First-principles data

compound  space group  case  functional  remark  result
Mg$_2$FeTaO$_6$  R3, rhombohedral  -  SevenNet-0 (machine-learned potential)  not the ground state  bulk modulus B 154 GPa
Sr3PbCu2O6  C2  -  PBEsol  doubtful: the gap is so narrow that the bands may be crossed or inverted  calculated band-gap energy 0.10 eV
TaRh$_2$  Cmcm, orthorhombic  (010) slab, 11.9 Å film  r2SCAN  -  DOS near E$_F$ (about ±0.2 eV) 0.714 states/eV per atom
K4H3F  Pm-3m  neutral H vacancy, 32-atom cell  HSE06  -  calculated largest eigenvalue gap in the neighborhood of the Fermi level 2.825 eV; calculated occupied-unoccupied gap 1.279 eV; total magnetization of the cell 1 μB; largest single-site spin moment (m$_{max}$) 0.015 μB
Ag$_6$Cu  R-3, rhombohedral  (11-20) slab, 3.7 Å film  LDA  -  DOS near E$_F$ (about ±0.2 eV) 0.291 states/eV per atom
Nb$_3$C$_2$  R-3c, rhombohedral  -  r2SCAN  -  a-axis lattice constant 5.476 Å; c lattice constant 15.04 Å; mass density 7.726 g cm⁻³; avg. NN distance r$_{NN}$ 2.172 Å; smallest interatomic separation 2.172 Å
DyAgSi  P-62m, hexagonal  -  PBEsol  -  a-axis lattice constant 6.940 Å; c lattice constant 4.180 Å; mass density 8.529 g cm⁻³; avg. NN distance r$_{NN}$ 2.756 Å; smallest interatomic separation 2.663 Å
Mg$_5$Zn$_3$O$_8$  Pm, monoclinic  neutral O monovacancy (site 4 of 8), 32-atom cell, from the pure elements  HSE06  doubtful: it includes the strain energy of another functional's geometry  E$_f$ 5.82 eV
Sr$_2$Pd$_4$PSb$_3$  P-4m2, tetragonal  Te atom occupying a P lattice site, 1 in 4  PET-OMat-S (machine-learned potential)  -  energy of substitution -0.28 eV
Cu2FeSnS4  P-42m  neutral Sn interstitial, 32-atom cell  HSEsol  -  total magnetization of the cell 1.999 μB; largest single-site spin moment (m$_{max}$) 3.447 μB
La$_2$SnI$_2$  P-3m1, trigonal  -  HSE06+D3(BJ)  -  calculated largest eigenvalue gap in the neighborhood of the Fermi level 0.436 eV; calculated occupied-unoccupied gap 0.436 eV
Sr4IrAu  P4/mmm  -  HSE06  -  DOS near E$_F$ (about ±0.2 eV) 0.218 states/eV per atom
Zr$_3$VIn$_2$C$_2$  P3m1, trigonal  P atom occupying a C lattice site (next to 3 V and 3 Zr), 1 in 8  PBEsol  -  DOS near E$_F$ (about ±0.4 eV) 0.487 states/eV per atom; spin polarisation of the electronic states near the Fermi level -0.92 %; total magnetization of the cell 1.167 μB; largest single-site spin moment (m$_{max}$) 0.518 μB
ScBr3  -  Se substituting for Br in a sheet, 16.7% Se  LDA  doubtful  ionization potential (IP) 6.62 eV
BaAuGa$_2$  R-3m, rhombohedral  -  r2SCAN  -  calculated band-gap energy 0.00 eV
Ca$_3$CoRhO$_6$  R-3c, rhombohedral  neutral Ca on the Co site, 44-atom cell, from the pure elements  LDA  doubtful: it includes the strain energy of another functional's geometry  E$_f$ -5.05 eV
InAlS3  Cmc21  -  r²SCAN+D3(BJ)  -  ΔE$_f$ -1.09 eV per atom
La$_4$Ga$_3$Sn  Pmm2, orthorhombic  neutral La monovacancy (next to 5 Ga and 2 Sn), 32-atom cell, from the pure elements  HSE06  doubtful: it includes the strain energy of another functional's geometry  E$_f$ 3.20 eV
Ni$_3$Ga$_2$Al  P4/mmm, tetragonal  (110) slab, 8.1 Å film  HSE06  doubtful: it includes the strain energy of another functional's geometry  surface energy σ 1.41 J/m^2
Y$_4$Hf$_4$Zn$_7$Cd  C2/m, monoclinic  far pair  r2SCAN  -  shortest Cd···Cd pair distance d$_{min}$ 4.652 Å
Hf$_4$Ru$_7$Si$_6$  Im-3m, cubic  neutral Ru monovacancy (6-fold site), 34-atom cell, from the pure elements  WC  doubtful: it includes the strain energy of another functional's geometry  E$_f$ 4.36 eV
cubic NbC  -  In atom occupying a Nb lattice site, 1 in 16  TM  doubtful: it includes the strain energy of another functional's geometry  energy of substitution 5.18 eV
CdZn$_3$S$_3$Se  Cm, monoclinic  (010) slab, 7.8 Å film  LDA  -  CBM depth below vacuum 4.21 eV
LiZn$_2$GaSe$_4$  I-42m, tetragonal  Sn atom occupying a Ga lattice site, 1 in 4  r2SCAN  doubtful  total magnetization of the cell 0.111 μB; largest single-site spin moment (m$_{max}$) 0.020 μB